antipolar orthorhombic (Pbca) HfO2 with Eu on 18.8% of the cation sites and compensating vacancies on 4.69% of the O sites, stress-free, one quasi-random Hf26Eu6O61 cell by r²SCAN+rVV10 (remark: a more distorted form of the stress-free antipolar phase is lower) → mean Bader net atomic charge on europium 2.21 e, mean Bader net atomic charge on hafnium 2.72 e, mean Bader net atomic charge on oxygen -1.38 e
Eu:Hf0.5Zr0.5O2 in the antipolar Pbca phase, 18.8 cation% Eu, with compensating V_O on 4.69% of O sites, unstressed, disorder represented by a single Hf13Zr13Eu6O61 quasirandom cell by r²SCAN+rVV10 (remark: the antipolar phase is strongly distorted; a more distorted form of the stress-free antipolar phase is lower) → mean Bader net atomic charge on europium 2.21 e, mean Bader net atomic charge on hafnium 2.72 e, mean Bader net atomic charge on zirconium 2.68 e, mean Bader net atomic charge on oxygen -1.37 e